Computed values

Q: What does HSE06 give for ordered In0.75Al0.25As (No. 115)?
A: The calculated Eg^dir is 0.929 eV.